Computed values

r2SCAN run on NaNCO (space group No. 160), biaxially strained by +0.75% in the (0001) plane finished: average electron effective mass = 0.63 mₑ
LDA run on beta-SiC, -3% [001] uniaxial strain, lateral dimensions fixed (remark: doubtful: the result may have an error that comes from the set-up or the analysis) finished: average electron effective mass = 0.30 mₑ; vs observed: unstrained SiC (zincblende, F-43m): electron mass = 0.31 m_e
revPBE run on LiF (space group Fm-3m), +1% biaxial strain in the (111) plane, other dimensions held finished: average electron effective mass = 0.88 mₑ
PBEsol run on K4ZnAs2 (space group R-3m), at 1.5 GPa finished: average electron effective mass = 0.24 mₑ
PBE run on Bi2YO4F (space group No. 123) finished: average electron effective mass = 0.26 mₑ
PBEsol run on Y3LiNa2S6 (space group No. 12) (remark: doubtful) finished: average electron effective mass = 0.50 mₑ
optB88-vdW run on Na2O (space group Fm-3m), -2% uniaxial strain along [001] finished: average electron effective mass = 0.34 mₑ
LDA run on SrMg2N2 (space group P-3m1), +0.8% biaxial strain in the (0001) plane finished: average electron effective mass = 0.51 mₑ
PBEsol run on ZrSiC2 (space group No. 160), +0.75% strain applied along the [0001] axis finished: average electron effective mass = 0.49 mₑ
r2SCAN run on GaBNP (space group P3m1), -3% biaxial strain in the (0001) plane finished: average electron effective mass = 0.24 mₑ
r2SCAN run on α-GeTe (space group No. 160), biaxially strained by -1.6% in the (0001) plane finished: average electron effective mass = 0.17 mₑ
LDA run on ZnCdBeTe3 (space group No. 156) finished: average electron effective mass = 0.10 mₑ
LDA run on GaYN2 (space group No. 156), biaxially strained by -2.25% in the (11-20) plane finished: average electron effective mass = 0.15 mₑ
WC run on zinc blende InP (space group No. 216), at p = 2 GPa finished: average electron effective mass = 0.06 mₑ; vs observed: InP (zincblende, F-43m) at ambient pressure: electron mass = 0.077 m_e (300 K)
LDA run on ferroelectric NaNO2, biaxially strained by +1% in the (010) plane finished: average electron effective mass = 2.60 mₑ
r2SCAN run on AgNCO (space group R3m) finished: average electron effective mass = 0.65 mₑ
r2SCAN run on chalcopyrite-type LiPN2, +2% [100] uniaxial strain, lateral dimensions fixed finished: average electron effective mass = 0.45 mₑ
PBEsol run on B2NP (space group No. 115), biaxially strained by -0.5% in the (001) plane (remark: doubtful) finished: average electron effective mass = 0.31 mₑ
LDA run on diamond (C), biaxially strained by +2% in the (001) plane finished: average electron effective mass = 0.40 mₑ; vs observed: unstrained C (diamond, Fd-3m): electron mass = 0.386 m_e (single crystal, conductivity, time-resolved cyclotron resonance)
LDA run on c-BN, biaxially strained by +2% in the (001) plane finished: average electron effective mass = 0.39 mₑ
PBEsol run on T2-Al2MgC2 (space group No. 164), biaxially strained by +0.8% in the (11-20) plane finished: average electron effective mass = 0.36 mₑ
PBE run on antifluorite Li2S finished: average electron effective mass = 0.40 mₑ
LDA run on LiMgAs (space group F-43m), at 20 GPa finished: average electron effective mass = 0.27 mₑ
BLYP run on MgCN2 (space group No. 166), biaxially strained by +2.4% in the (0001) plane finished: average electron effective mass = 0.92 mₑ
revPBE run on wurtzite AlN (space group No. 186) finished: average electron effective mass = 0.30 mₑ
PBEsol run on NaCl-type CaS, +1% strain applied along the [001] axis (remark: doubtful) finished: average electron effective mass = 0.40 mₑ
r2SCAN run on TaNaN2 (space group No. 166) finished: average electron effective mass = 0.61 mₑ
mBJ run on ordered Ga0.25Al0.75Sb (space group No. 156) finished: average electron effective mass = 0.12 mₑ
rSCAN run on B3 BeSe, biaxially strained by -1.5% in the (001) plane finished: average electron effective mass = 0.35 mₑ
PBE run on rock salt CaSe finished: average electron effective mass = 0.38 mₑ
WC run on layered CoLiO2 (space group No. 166), biaxially strained by -3% in the (10-10) plane, cell otherwise fixed finished: average electron effective mass = 1.51 mₑ
LDA run on ScInN2 (space group R-3m) finished: average electron effective mass = 0.71 mₑ